First-principles data

## Hf4Ta4GaSi3 (P2)
r2SCAN+SOC results
density of states within about 0.4 eV of the Fermi level: 0.475 states/eV per atom

## Sr2AgCuO4 (#123)
r²SCAN results
shear modulus (Hill average): 60.40 GPa
Young's modulus (Hill average): 153.6 GPa
elastic constant C11: 277.4 GPa
elastic constant C12: 101.1 GPa
elastic constant C13: 38.58 GPa
elastic constant C33: 157.4 GPa